amorphous InGaZnO4, nearest metal to an H on metal at interstitial H (charge -1) | HSE06 on r2SCAN geometries (remark: such values missed their lab check; a learned potential made the glass; some sites include a lasting rearrangement of the glass; most sites probably have a lower form) | mean absolute ⁶⁷Zn NQCC (C_Q) across 30 sites where that atom is Zn 20.4 MHz | ⁶⁷Zn NMR quadrupolar coupling magnitude abs(C_Q), lowest of 30 Zn sites 9.9 MHz | upper end of the range of ⁶⁷Zn C_Q magnitudes across 30 sites occupied by zinc 36.5 MHz | 1σ width of the distribution of zinc-67 quadrupolar coupling (C_Q) magnitudes over 30 Zn sites 6.8 MHz | size of the quadrupole coupling C_Q of ⁶⁷Zn (mean over the 18 sites where it's bonded to 3 O and 1 H) 22.1 MHz | size of the quadrupole coupling C_Q of ⁶⁷Zn (mean over the 12 sites where it's bonded to 4 O and 1 H) 17.8 MHz
a-InZnO (In:Zn = 1:2), nearest metal to an H on metal at an O vacancy holding one H (charge +1) | HSE06 on r2SCAN geometries (remark: such values missed their lab check; a learned potential made the glass; some sites include a lasting rearrangement of the glass) | mean absolute ⁶⁷Zn NQCC (C_Q) across 5 sites where that atom is Zn 22.3 MHz | ⁶⁷Zn NMR quadrupolar coupling magnitude abs(C_Q), lowest of 5 Zn sites 18.0 MHz | upper end of the range of ⁶⁷Zn C_Q magnitudes across 5 sites occupied by zinc 27.9 MHz | 1σ width of the distribution of zinc-67 quadrupolar coupling (C_Q) magnitudes over 5 Zn sites 4.5 MHz
a-GaZnO (Ga:Zn = 1:2), nearest metal to an H on metal at interstitial H (charge -1) | HSE06 on r2SCAN geometries (remark: such values missed their lab check; a learned potential made the glass; some sites include a lasting rearrangement of the glass; most sites probably have a lower form) | mean absolute ⁶⁷Zn NQCC (C_Q) across 6 sites where that atom is Zn 22.2 MHz | ⁶⁷Zn NMR quadrupolar coupling magnitude abs(C_Q), lowest of 6 Zn sites 17.2 MHz | upper end of the range of ⁶⁷Zn C_Q magnitudes across 6 sites occupied by zinc 26.5 MHz | 1σ width of the distribution of zinc-67 quadrupolar coupling (C_Q) magnitudes over 6 Zn sites 4.0 MHz
a-InGaZnO (In:Ga:Zn = 1:3:2), metal atom (of those within 4 Å) whose 1s level changes most at interstitial H (charge +1) | LAK on r2SCAN geometries (remark: such values missed their lab check; a learned potential made the glass) | mean absolute ⁶⁷Zn NQCC (C_Q) across 10 sites where that atom is Zn 32.7 MHz | ⁶⁷Zn NMR quadrupolar coupling magnitude abs(C_Q), lowest of 10 Zn sites 18.6 MHz | upper end of the range of ⁶⁷Zn C_Q magnitudes across 10 sites occupied by zinc 52.7 MHz | 1σ width of the distribution of zinc-67 quadrupolar coupling (C_Q) magnitudes over 10 Zn sites 11.4 MHz | mean absolute ⁷¹Ga NQCC (C_Q) across 8 sites where that atom is Ga 17.8 MHz | lower end of the range of unsigned ⁷¹Ga quadrupole couplings C_Q at 8 such gallium sites 5.7 MHz
a-InGaZnO (In:Ga:Zn = 2:1:2), metal atom (of those within 4 Å) whose 1s level changes most at interstitial H (charge +1) | HSE06 on r2SCAN geometries (remark: such values missed their lab check; a learned potential made the glass; some sites aren't minima in HSE06; some sites include a lasting rearrangement of the glass) | mean absolute ⁶⁷Zn NQCC (C_Q) across 7 sites where that atom is Zn 21.9 MHz | ⁶⁷Zn NMR quadrupolar coupling magnitude abs(C_Q), lowest of 7 Zn sites 12.1 MHz | upper end of the range of ⁶⁷Zn C_Q magnitudes across 7 sites occupied by zinc 28.2 MHz | 1σ width of the distribution of zinc-67 quadrupolar coupling (C_Q) magnitudes over 7 Zn sites 6.5 MHz
a-InGaZnO (In:Ga:Zn = 1:1:4), metal atom (of those within 4 Å) whose 1s level changes most at an O vacancy (charge +2) | HSE06 on r2SCAN geometries (remark: such values missed their lab check; a learned potential made the glass; some sites include a lasting rearrangement of the glass) | mean absolute ⁶⁷Zn NQCC (C_Q) across 11 sites where that atom is Zn 44.4 MHz | ⁶⁷Zn NMR quadrupolar coupling magnitude abs(C_Q), lowest of 11 Zn sites 19.3 MHz | upper end of the range of ⁶⁷Zn C_Q magnitudes across 11 sites occupied by zinc 55.6 MHz | 1σ width of the distribution of zinc-67 quadrupolar coupling (C_Q) magnitudes over 11 Zn sites 12.3 MHz | size of the quadrupole coupling C_Q of ⁶⁷Zn (mean over the 7 sites where it's bonded to 3 O) 51.3 MHz | size of the quadrupole coupling C_Q of ⁶⁷Zn (mean over the 4 sites where it's bonded to 4 O) 32.4 MHz
a-GaZnO (Ga:Zn = 5:1), metal atom (of those within 4 Å) whose 1s level changes most at interstitial H (charge +1) | HSE06 on r2SCAN geometries (remark: such values missed their lab check; a learned potential made the glass; some sites include a lasting rearrangement of the glass) | mean absolute ⁶⁷Zn NQCC (C_Q) across 4 sites where that atom is Zn 30.8 MHz | ⁶⁷Zn NMR quadrupolar coupling magnitude abs(C_Q), lowest of 4 Zn sites 13.8 MHz | upper end of the range of ⁶⁷Zn C_Q magnitudes across 4 sites occupied by zinc 46.2 MHz | 1σ width of the distribution of zinc-67 quadrupolar coupling (C_Q) magnitudes over 4 Zn sites 16.8 MHz | mean absolute ⁷¹Ga NQCC (C_Q) across 4 sites where that atom is Ga 16.5 MHz | lower end of the range of unsigned ⁷¹Ga quadrupole couplings C_Q at 4 such gallium sites 10.3 MHz
a-InGaZnO (In:Ga:Zn = 1:1:2), metal atom (of those within 4 Å) whose 1s level changes most at an O vacancy (charge +2) | HSE06 on r2SCAN geometries (remark: such values missed their lab check; a learned potential made the glass; some sites include a lasting rearrangement of the glass) | mean absolute ⁶⁷Zn NQCC (C_Q) across 9 sites where that atom is Zn 50.4 MHz | ⁶⁷Zn NMR quadrupolar coupling magnitude abs(C_Q), lowest of 9 Zn sites 39.0 MHz | upper end of the range of ⁶⁷Zn C_Q magnitudes across 9 sites occupied by zinc 58.4 MHz | 1σ width of the distribution of zinc-67 quadrupolar coupling (C_Q) magnitudes over 9 Zn sites 5.9 MHz
a-InGaZnO (In:Ga:Zn = 2:1:3), nearest metal to an H on metal at interstitial H (charge -1) | LAK on r2SCAN geometries (remark: such values missed their lab check; a learned potential made the glass; some sites aren't minima in HSE06; most sites probably have a lower form) | mean absolute ⁶⁷Zn NQCC (C_Q) across 4 sites where that atom is Zn 25.2 MHz | ⁶⁷Zn NMR quadrupolar coupling magnitude abs(C_Q), lowest of 4 Zn sites 16.5 MHz | upper end of the range of ⁶⁷Zn C_Q magnitudes across 4 sites occupied by zinc 38.9 MHz | 1σ width of the distribution of zinc-67 quadrupolar coupling (C_Q) magnitudes over 4 Zn sites 9.9 MHz
amorphous In-Ga-Zn oxide (In:Ga:Zn = 5:1:3), nearest metal to an H on metal at interstitial H (charge -1) | LAK on r2SCAN geometries (remark: such values missed their lab check; a learned potential made the glass; some sites include a lasting rearrangement of the glass; most sites probably have a lower form) | mean absolute ⁶⁷Zn NQCC (C_Q) across 7 sites where that atom is Zn 19.3 MHz | ⁶⁷Zn NMR quadrupolar coupling magnitude abs(C_Q), lowest of 7 Zn sites 8.5 MHz | upper end of the range of ⁶⁷Zn C_Q magnitudes across 7 sites occupied by zinc 33.2 MHz | 1σ width of the distribution of zinc-67 quadrupolar coupling (C_Q) magnitudes over 7 Zn sites 8.7 MHz | size of the quadrupole coupling C_Q of ⁶⁷Zn (mean over the 3 sites where it's bonded to 3 O and 1 H) 15.4 MHz | size of the quadrupole coupling C_Q of ⁶⁷Zn (mean over the 4 sites where it's bonded to 4 O and 1 H) 22.2 MHz
amorphous In-Ga-Zn oxide (In:Ga:Zn = 2:1:1), nearest metal to an H on metal at an O vacancy holding one H (charge +1) | HSE06 on r2SCAN geometries (remark: such values missed their lab check; a learned potential made the glass; some sites include a lasting rearrangement of the glass) | mean absolute ⁶⁷Zn NQCC (C_Q) across 6 sites where that atom is Zn 21.9 MHz | ⁶⁷Zn NMR quadrupolar coupling magnitude abs(C_Q), lowest of 6 Zn sites 16.3 MHz | upper end of the range of ⁶⁷Zn C_Q magnitudes across 6 sites occupied by zinc 33.2 MHz | 1σ width of the distribution of zinc-67 quadrupolar coupling (C_Q) magnitudes over 6 Zn sites 6.0 MHz
a-InGaZnO (In:Ga:Zn = 5:1:6), metal with a share of the trapped electrons at interstitial H (charge -1; with two electrons trapped on metals) | r²SCAN (remark: such values missed their lab check; a learned potential made the glass; most sites may ionize in a larger cell; some sites aren't minima in HSE06; most sites include a lasting rearrangement of the glass; most sites are probably less stable than at charge +1) | mean absolute ⁶⁷Zn NQCC (C_Q) across 7 sites where that atom is Zn 15.8 MHz | ⁶⁷Zn NMR quadrupolar coupling magnitude abs(C_Q), lowest of 7 Zn sites 10.1 MHz | upper end of the range of ⁶⁷Zn C_Q magnitudes across 7 sites occupied by zinc 23.0 MHz | 1σ width of the distribution of zinc-67 quadrupolar coupling (C_Q) magnitudes over 7 Zn sites 4.9 MHz
a-InGaZnO (In:Ga:Zn = 3:1:2), nearest metal to an H on metal at interstitial H (charge -1) | r²SCAN (remark: such values missed their lab check; a learned potential made the glass; some sites aren't minima in HSE06; some sites include a lasting rearrangement of the glass; most sites probably have a lower form) | mean absolute ⁶⁷Zn NQCC (C_Q) across 10 sites where that atom is Zn 13.8 MHz | ⁶⁷Zn NMR quadrupolar coupling magnitude abs(C_Q), lowest of 10 Zn sites 9.7 MHz | upper end of the range of ⁶⁷Zn C_Q magnitudes across 10 sites occupied by zinc 24.0 MHz | 1σ width of the distribution of zinc-67 quadrupolar coupling (C_Q) magnitudes over 10 Zn sites 4.2 MHz | size of the quadrupole coupling C_Q of ⁶⁷Zn (mean over the 4 sites where it's bonded to 3 O and 1 H) 12.8 MHz | size of the quadrupole coupling C_Q of ⁶⁷Zn (mean over the 6 sites where it's bonded to 4 O and 1 H) 14.5 MHz